Computed values

crystal  symmetry  system  functional  remark  minimum principal value of the onsite force-constant tensor Φii of the erbium atom [eV/Å²]  on-site force constant of Er along the intermediate principal axis [eV/Å²]  maximum principal value of the onsite force-constant tensor Φii of the erbium atom [eV/Å²]
wurtzite gallium mononitride  P63mc  Ga-site Er, neutral  HSE06  from a small supercell, whose images affect the defect strongly  19.8  23.7  23.7